monoclinic KFeSn3O8 (Cm, #8) was studied in r2SCAN+U, where its mass density equals 5.59 g/cm^3 and its energy relative to competing phases equals 9 meV atom⁻¹.
CrTh(PO4)2 (P-1) was studied in r2SCAN+U, where its mass density equals 5.69 g/cm^3 and its energy relative to competing phases equals 30 meV atom⁻¹.
Within GGA-PBE, Hf3GeO8 (P-43m) is found to have a mass density of 9.32 g/cm^3, an energy relative to competing phases of 14 meV atom⁻¹ and an atomisation energy per atom of 6.98 eV/atom.
hexagonal RbCr2SbTe2 (P-6m2, #187) was studied in r2SCAN+rVV10, where its mass density equals 5.71 g/cm^3, its energy relative to competing phases equals 14 meV atom⁻¹, its atomisation energy per atom equals 3.25 eV/atom and its total DOS at the Fermi energy equals 0.18 per eV per atom.
Within r2SCAN meta-GGA, orthorhombic Mn4FeSb4 (Imm2, #44) is found to have a mass density of 7.09 g/cm^3, an atomisation energy per atom of 3.20 eV/atom and a total DOS at the Fermi energy of 0.455 per eV per atom.
Within r2SCAN meta-GGA, monoclinic BeB2O4 (Pc, #7) is found to have a mass density of 3.20 g/cm^3 and an atomisation energy per atom of 6.60 eV/atom.
monoclinic SrZr2SnS6 (P2_1/m, #11) was studied in r2SCAN meta-GGA, where its mass density equals 4.03 g/cm^3, its energy relative to competing phases equals 29 meV atom⁻¹ and its atomisation energy per atom equals 5.08 eV/atom.
TlAgSnTe4 (I-4) was studied in r2SCAN+rVV10, where its mass density equals 6.50 g/cm^3, its energy relative to competing phases equals 53 meV atom⁻¹ and its atomisation energy per atom equals 2.87 eV/atom.
Within r2SCAN meta-GGA, monoclinic Sr2ScIrO6 (P2_1/c, #14) is found to have a mass density of 6.64 g/cm^3, an energy relative to competing phases of -55 meV atom⁻¹, an atomisation energy per atom of 5.81 eV/atom and a total DOS at the Fermi energy of 0.29 per eV per atom.
NaBH4 (R-3m) was studied in GGA-PBE, where its mass density equals 1.12 g/cm^3 and its atomisation energy per atom equals 3.06 eV/atom. In experiments on NaBH4 (face-centred cubic, Fm-3m), the density is 1.074 g/cm³.
Within r2SCAN meta-GGA, tetragonal UCoBN (P4/nmm, #129) is found to have a mass density of 11.86 g/cm^3, an energy relative to competing phases of -18 meV atom⁻¹, an atomisation energy per atom of 6.23 eV/atom and a total DOS at the Fermi energy of 0.51 per eV per atom.
AgBiOS (P4/nmm) was studied in r2SCAN+rVV10, where its mass density equals 8.63 g/cm^3, its energy relative to competing phases equals 0 meV atom⁻¹ and its atomisation energy per atom equals 3.66 eV/atom.
orthorhombic IrVO4 (P2_12_12, #18) was studied in r2SCAN meta-GGA, where its mass density equals 8.63 g/cm^3, its energy relative to competing phases equals 59 meV atom⁻¹ and its atomisation energy per atom equals 5.60 eV/atom.
Within r2SCAN meta-GGA, K2PtBr4 (P4/mmm) is found to have a mass density of 4.13 g/cm^3, an energy relative to competing phases of 12 meV atom⁻¹ and an atomisation energy per atom of 3.12 eV/atom.
Within r2SCAN+rVV10, tetragonal RbAlSb2 (P4_2/ncm, #138) is found to have a mass density of 4.13 g/cm^3, an energy relative to competing phases of 15 meV atom⁻¹ and an atomisation energy per atom of 2.95 eV/atom.
Within GGA-PBE, hexagonal CrMn6C3 (P6_3mc, #186) is found to have a mass density of 7.74 g/cm^3, an energy relative to competing phases of 15 meV atom⁻¹, an atomisation energy per atom of 5.18 eV/atom and a total DOS at the Fermi energy of 1.05 per eV per atom.